{"formula": "BaIn2Ge6As2", "sg": "P63/mmc", "xc": "r2SCAN meta-GGA", "shear modulus G [GPa]": 40, "modulus of elasticity [GPa]": 97}
{"formula": "orthorhombic Mn₂CoIrSi₂", "sg": "Pmn2₁, #31", "xc": "r2SCAN meta-GGA", "shear modulus G [GPa]": 86, "modulus of elasticity [GPa]": 221}
{"formula": "orthorhombic Co₄Rh₃Pt", "sg": "Fmm2, #42", "xc": "r2SCAN meta-GGA", "shear modulus G [GPa]": 112, "modulus of elasticity [GPa]": 290}
{"formula": "hexagonal Mg₂Fe₃SbO₉", "sg": "P6₃/mcm, #193", "xc": "r²SCAN+U", "shear modulus G [GPa]": 77, "modulus of elasticity [GPa]": 200}
{"formula": "triclinic Mn₄O₅(OH)₃", "sg": "P1, #1", "xc": "r²SCAN+U", "shear modulus G [GPa]": 85, "modulus of elasticity [GPa]": 209}
{"formula": "scheelite-type YVO4", "sg": "I41/a", "experiment": "YVO4 (I41/amd): Young's modulus = 133 GPa", "xc": "r2SCAN meta-GGA", "shear modulus G [GPa]": 64, "modulus of elasticity [GPa]": 170}
{"formula": "triclinic FeCrV₂O₈", "sg": "P1, #1", "xc": "r²SCAN+U", "shear modulus G [GPa]": 65, "modulus of elasticity [GPa]": 169}
{"formula": "hexagonal PaNi₂Al₃", "sg": "P6/mmm, #191", "xc": "r2SCAN meta-GGA", "shear modulus G [GPa]": 97, "modulus of elasticity [GPa]": 239}
{"formula": "tetragonal Mn₂CrO₆", "sg": "P4₂/mnm, #136", "xc": "r2SCAN meta-GGA", "shear modulus G [GPa]": 127, "modulus of elasticity [GPa]": 328}
{"formula": "LuCu7O12", "sg": "Im-3", "xc": "r2SCAN meta-GGA", "shear modulus G [GPa]": 98, "modulus of elasticity [GPa]": 255}
{"formula": "orthorhombic Bi₂MgSnO₈", "sg": "Imm2, #44", "xc": "r²SCAN+rVV10", "shear modulus G [GPa]": 73, "modulus of elasticity [GPa]": 188}
{"formula": "rhombohedral MoCuAsS", "sg": "R3m, #160", "xc": "r²SCAN+rVV10", "shear modulus G [GPa]": 63, "modulus of elasticity [GPa]": 164}
{"formula": "SrTi4V3O12", "sg": "C2/m", "xc": "r²SCAN+U", "shear modulus G [GPa]": 57, "modulus of elasticity [GPa]": 149}
{"formula": "monoclinic Co₂NiB₂", "sg": "C2/m, #12", "xc": "r2SCAN meta-GGA", "shear modulus G [GPa]": 127, "modulus of elasticity [GPa]": 327}
{"formula": "VCrCo2Si2", "sg": "P21/m", "xc": "DFT (PBEsol)", "shear modulus G [GPa]": 121, "modulus of elasticity [GPa]": 307}
{"formula": "Ni4SbAs3", "sg": "P21/m", "xc": "r2SCAN meta-GGA", "shear modulus G [GPa]": 51, "modulus of elasticity [GPa]": 137}